Within HSE06, C on O's site next to Si on Zr's site in monoclinic ZrO2 (P21/c) (charge +1, spin 1/2, on the O site with 4 Zr at a mean 2.21 Å, about C1 symmetry, nucleus: C with 1 O at 1.43 Å, 1 Si at 1.86 Å and 2 Zr at 2.38 to 2.79 Å, part of the defect and with the most spin) (remark: this charge is never the stable one) is found to have a smallest-magnitude principal value of the ¹³C hyperfine tensor of 30.8 MHz, an intermediate-magnitude principal value of the ¹³C hyperfine tensor of 36.1 MHz, a principal ¹³C hyperfine coupling constant of largest magnitude of 236 MHz and a core-polarization correction to the ¹³C Fermi-contact hyperfine coupling of -78.0 MHz.
A C_O-Zn_Al pair in alpha-alumina (charge +1, atom: Zn with 5 O at 1.86 to 2.32 Å and 1 C at 2.01 Å, part of the defect) was studied in PBEsol ΔSCF on r²SCAN geometries (remark: such values missed their lab check, which had only other elements), where its Zn 2p core-level binding energy shift relative to substitutional Zn on the Al site in charge state -1 equals 1.21 eV.
Within rev-vdW-DF2 on r²SCAN+rVV10 geometries, the reaction Mg-O + HF → Mg-F + H-O of one molecule with one Mg-O bond in MgAl2O4 (amorphous) (lowest value found among bonds of this type) (remark: barely checked against measurements; a learned potential made the glass; probably about 0.2 eV too low, to judge by coupled cluster on molecules; the search is unsure in glasses with a metal; the molecule may have easier ways to react; the attacked bond doesn't fully break) is found to have a barrier height ΔE‡ relative to the infinitely separated molecule and glass of -0.36 eV.
Within transition-state theory on r²SCAN+rVV10 with PBEsol's prefactor, a single Sb adatom at a close-packed step of Ta(110) (remark: this method missed its lab check on barriers; the program warned about an electronic state; the slab's magnetism may be an artefact) is found to have a hop frequency per pathway for crossing the descending step at 25 °C of 7.9e-06 s⁻¹, a hop frequency per pathway for crossing the descending step at 100 °C of 0.025 s⁻¹, a hop frequency per pathway for crossing the descending step at 250 °C of 240 s⁻¹ and a hop frequency per pathway for crossing the descending step at 400 °C of 40000 s⁻¹.